RPBE//r2SCAN+rVV10 gives the etch step (*O)3Si(CH3) + Cl(g) → (*O)3Si(CH2•) + HCl(g) (Cl• taking H) on α-cristobalite SiO2(101) with 4.9 single silanols per nm² (1.63 nm² cell) (remark: not checked against measurements; the product is barely a minimum) a desorption energy of the gas-phase product of 0.05 eV.